* HfZr2TiO8 in I-4, +2% uniaxial strain along [001]: PET-OMat-S (machine-learned potential) elastic strain energy 3.239 meV atom⁻¹, longitudinal stress in uniaxial tension (+) or compression (−) 4.412 GPa